Computed values

HSE06 run on Ta4Rh, (110)-oriented film, about 10 Å thick ({310} on the underlying cubic axes), with Ti for the outermost Ta finished: density of states N(E) averaged over approximately E_F ± 0.2 eV = 0.752 states/eV per atom
r²SCAN run on potassium hexafluorouranate(IV) (P-62m), (10-10) slab, 11.3 Å film finished: electron affinity = 2.87 eV
GGA-PBEsol run on RuCo3Ni2Cu2 (P-1) finished: V/N = 11.0 Å³ per atom
r2SCAN+D3(BJ) run on Te2Se (R3m), neutral missing Se atom (v(Se)), 48-atom cell finished: avg. 1NN radial relaxation around the defect (+ outward, − inward) = -0.062 Å, largest displacement magnitude among host-lattice atoms = 0.304 Å
TASK run on YbHg2, (11-20)-oriented film, about 10 Å thick, with Ag for the outermost Hg (remark: doubtful) finished: density of states N(E) averaged over approximately E_F ± 0.2 eV = 0.371 states/eV per atom
r²SCAN run on TeSe5 (C2), (100) surface, 10.5 Å film finished: electron affinity = 4.96 eV
HSE06 run on BaYPt2P2 (P-3m1), neutral missing Ba atom (v(Ba)), 24-atom cell, from the pure elements (remark: doubtful: it includes the strain energy of another functional's geometry) finished: formation energy = 3.98 eV
r²SCAN run on ScHf3Ir12 (P4/mmm) finished: density of states N(E) averaged over approximately E_F ± 0.4 eV = 0.793 states/eV per atom
r2SCAN+D3(BJ) run on In2Sb2Se3Te3 (P1), sheet, 1 layer (remark: doubtful) finished: E_vac − E_F = 5.44 eV
HISS run on YAu2Ga2(100) slab (P4/nmm), 4.3 Å film finished: computed E_gap = 0.00 eV
r2SCAN+D3(BJ) run on α-UO3 (P-3m1), (10-10) surface, 19.5 Å film finished: electron affinity = 5.73 eV
GGA-PBEsol run on YLuNb2O8 (P2) finished: computed largest spacing between adjacent energy levels near the Fermi level = 3.359 eV, computed energy gap between occupied and unoccupied states = 3.359 eV